* cubic MnNiP (space group #216): r2SCAN net magnetic moment 1.33 μB per atom
* LaSF (space group P4/nmm): PBE net magnetic moment 0.00 μB per atom
* Pb3CdCl8 (space group R-3m): vdW-DF3-opt2 net magnetic moment 0.00 μB per atom
* rhombohedral NiSnF$_{6}$ (space group #148): r2SCAN+rVV10 net magnetic moment 0.00 μB per atom
* hexagonal CaSn$_{2}$P$_{2}$ (space group #194): optB86b-vdW net magnetic moment 0.00 μB per atom
* rhombohedral CuVO$_{3}$ (space group #161): r2SCAN net magnetic moment 0.00 μB per atom
* monoclinic Ni$_{5}$Sb$_{2}$ (space group #12): PBE net magnetic moment 0.00 μB per atom
* monoclinic Bi$_{3}$SbF$_{12}$ (space group #6): r2SCAN net magnetic moment 0.00 μB per atom